{"formula": "Mn4CN", "sg": "I-4m2", "xc": "r2SCAN+rVV10", "volume [Å³ per atom]": 11.4}